First-principles data

When SnAl$_{3}$GeSb$_{3}$ (R3m) (temperature: 300) is calculated with r2SCAN+rVV10, the LTC in the direction of easiest heat flow at 300 K from the phonon Boltzmann equation at the r2SCAN level is 39.47 W/mK, the isotopically pure average lattice thermal conductivity at 300 K (r2SCAN, BTE) is 36.58 W/mK, the four-phonon contribution to the total scattering rate of heat-carrying phonons at 300 K (BTE, r2SCAN) is 19.9 %, the MFP below which phonons contribute 50% of κ$_{lat}$ at 300 K (r²SCAN, BTE) is 518.7 nm, the BTE-calculated LTC along the a axis at 300 K using r2SCAN is 39.47 W/mK and the r2SCAN lattice thermal conductivity κ$_{L}$ in the b direction at 300 K from the phonon Boltzmann equation is 39.47 W/mK.
We ran ensemble Monte Carlo (on r2SCAN's valleys corrected by HSE06) on Zn$_{2}$HgSe$_{3}$ (Imm2) (bands: hse06, direction: fastest, kelvin: 300, field: 100, length: 50) and found that its transient electron drift velocity averaged over the initial 50 nm at 100 kV/cm is 4.03 10⁷ cm/s and its longitudinal electron mobility (∥ E, Monte Carlo) is 1100 cm²/(V s).
We ran DFT (PBEsol) on Ga$_{3}$ZnAu$_{3}$ (R3m) and found that its crystallographic density D$_{x}$ is 11.63 g/cm3, its energy above the lowest-energy combination of other phases is 83 meV/atom and its DOS(E$_{F}$) is 0.33 per eV per atom.
We ran r2SCAN meta-GGA on NdCrB$_{2}$O$_{6}$ (R$\bar{3}$) (remark: 4f moments left out) and found that its maximum local magnetic moment is 2.45 Bohr magnetons, its μ_0M_s is 0.00 T and its FM stabilisation energy against the most favourable competing order is -1 meV per magnetic atom.
When Zn$_{9}$Mg$_{3}$Cs$_{8}$Te$_{16}$ (P2) is calculated with r2SCAN meta-GGA, the net magnetic moment μ is 0.00 μB/atom.
When 4H-gallium nitride is calculated with r2SCAN meta-GGA, the high-frequency dielectric constant ε$_{∞}$ (r2SCAN) is 5.49. Measurements on GaN (hexagonal, P63mc) find an electronic permittivity of 5.35 (298 K).
We ran HSE06+D3 on InSiTe$_{3}$ (R$\bar{3}$) and found that its highest zone-centre vibrational wavenumber from HSE06, excluding the LO shift is 506 cm⁻¹, its fraction of the total IR intensity in the strongest line (HSE06) is 41 %, its HSE06 integrated intensity of the strongest infrared band is 411 km/mol per formula unit, its HSE06 total integrated infrared absorption intensity per unit volume is 6.90 km/mol per Å³ and its position of the strongest IR peak (HSE06) is 375 cm⁻¹.
We ran r2SCANh on Ba4Ti4(CN2)F22 (P-1) and found that its ε(0) is 11.6.
We ran r2SCAN meta-GGA on KBa$_{4}$Be$_{4}$Nb$_{2}$O$_{18}$B$_{4}$ICl$_{2}$ (P4$_{2}$nm) and found that its net magnetic moment μ is 0.00 μB/atom.
We ran r2SCAN meta-GGA on Zr$_{2}$ScYN$_{4}$ (P4/mmm) (spin-orbit: if heavy) and found that its ρ$_{el}$-ph (T = 300 K, lowest-resistivity direction) is 15.53 μΩ-cm, its ratio of the resistivity along the least conductive direction to that along the most conductive is 1.09, its r2SCAN Ziman electron-phonon resistivity at 77 K, SOC-corrected where applicable is 1.10 μΩ-cm, its temperature coefficient of the phonon-limited resistivity at 300 K (r2SCAN, with any spin-orbit correction) is 0.453 % per K, its electron transport relaxation time τ$_{tr}$ at 300 K (Drude model, r2SCAN, incl. any SOC correction) is 8.6 fs and its r2SCAN plasma energy including any spin-orbit correction is 5.96 eV.
We ran r2SCAN meta-GGA on Sc$_{7}$O$_{2}$N$_{5}$ (R$\bar{3}$m) and found that its crystallographic density D$_{x}$ is 4.38 g/cm3, its energy above the lowest-energy combination of other phases is 10 meV/atom, its cohesive energy per atom is 6.67 eV atom⁻¹ and its DOS(E$_{F}$) is 0.17 per eV per atom.
We ran ensemble Monte Carlo (on r2SCAN's valleys corrected by HSE06) on 1T-GeS2 (P-3m1) (bands: hse06, direction: fastest, kelvin: 300, field: 100, length: 50) and found that its maximum of the electron velocity–field curve is 1.22 10⁷ cm/s, its electric field to reach 90% of the maximum electron drift velocity is 140 kV/cm, its relative decrease in electron velocity between the peak-velocity field and twice that field is 13 %, its electron drift velocity at 100 kV/cm is 0.93 10⁷ cm/s, its average electron energy at 100 kV/cm is 0.071 eV and its transient electron drift velocity averaged over the initial 50 nm at 100 kV/cm is 0.89 10⁷ cm/s.
We ran r2SCAN meta-GGA on HfIn$_{6}$YO$_{12}$ (R$\bar{3}$) and found that its crystallographic density D$_{x}$ is 7.00 g/cm3, its energy above the lowest-energy combination of other phases is 129 meV/atom, its cohesive energy per atom is 5.19 eV atom⁻¹ and its DOS(E$_{F}$) is 0.07 per eV per atom.
We ran r2SCAN+rVV10 on Tl2GeS4 (P-1) and found that its incompressibility is 23 GPa.
When Zr$_{2}$AlSc$_{2}$N$_{5}$ (C2/m) (spin-orbit: if heavy) is calculated with phonons alone in r2SCAN, at 300 K, the r2SCAN electron-phonon resistivity at 300 K, SOC-corrected where applicable is 19.49 μΩ-cm and the r2SCAN electron mean free path at 300 K, including any spin-orbit correction is 7.5 nm.
When indium monosulfide (P6$_{3}$/mmc) is calculated with r2SCAN+rVV10 with independent particles and HSE06's gap, where absorption reaches 1 per μm, the absorption onset (α = 1 μm⁻¹) is 1.71 eV.
When ZnGa2GeAs4 (I-42m) is calculated with HSE06 hybrid DFT, the calculated E$_{g}$ (direct) is 1.18 eV.
When Tc$_{5}$Si$_{3}$ (P4/mmm) is calculated with anisotropic Eliashberg theory in r2SCAN, the anisotropic Eliashberg T$_{c}$ (r2SCAN, with any spin-orbit correction) is 4.4 K.
We ran r2SCAN meta-GGA on GaNiScLi (F$\bar{4}$3m) (spin-orbit: if heavy) and found that its phonon-limited resistivity at 300 K along the most conductive direction (r2SCAN, with any spin-orbit correction) is 44.12 μΩ-cm, its resistivity anisotropy ρ$_{max}$/ρ$_{min}$ (r2SCAN, with any spin-orbit correction) is 1.00, its r2SCAN Ziman electron-phonon resistivity at 77 K, SOC-corrected where applicable is 6.56 μΩ-cm, its temperature coefficient of the phonon-limited resistivity at 300 K (r2SCAN, with any spin-orbit correction) is 0.370 % per K, its electron transport relaxation time τ$_{tr}$ at 300 K (Drude model, r2SCAN, incl. any SOC correction) is 6.9 fs and its r2SCAN plasma energy including any spin-orbit correction is 4.02 eV.
When BiIn$_{2}$Cs$_{3}$As$_{2}$ (Cmce) is calculated with HSE06 hybrid DFT, the calculated bandgap energy is 0.81 eV.
We ran r2SCAN meta-GGA on Hf$_{6}$Te$_{2}$S (P$\bar{3}$m1) and found that its atomic volume is 22.0 Å³ per atom.
When Ga$_{8}$Co$_{5}$ (P4/mmm) is calculated with r2SCAN meta-GGA, the maximum local magnetic moment is 1.00 Bohr magnetons, the μ_0M_s is 0.00 T, the magnitude of the spin polarisation of the Fermi-level density of states is 0.00 % and the FM stabilisation energy against the most favourable competing order is -27 meV per magnetic atom.
When Ta$_{2}$Au$_{3}$Cu$_{3}$Se$_{8}$ (R3m) (temperature: 300) is calculated with Boltzmann equation in PET-MAD, on a structure that the potential relaxed and DFT didn't, the mean relative phonon linewidth at 300 K (BTE, machine-learning potential) is 10.08 %.
We ran Boltzmann equation in PET-MAD, on a structure that the potential relaxed and DFT didn't on BiCs$_{3}$Te$_{3}$ (P2$_{1}$3) (temperature: 300) and found that its MLIP-BTE fraction of phonon thermal conductivity arising from intermode tunneling at 300 K is 48.06 %, its MLIP-BTE ratio of four-phonon to total scattering for heat-conducting modes at T = 300 K is 11.0 %, its MFP below which phonons contribute 50% of κ$_{lat}$ at 300 K (ML potential, BTE) is 7.9 nm, its κ$_{lat}$ (a axis, 300 K, MLIP-BTE) is 0.15 W/mK, its MLIP-BTE κ$_{l}$ ∥ b at 300 K is 0.15 W/mK and its c-axis κ$_{lat}$ at 300 K from Boltzmann transport with a machine-learned force field is 0.15 W/mK.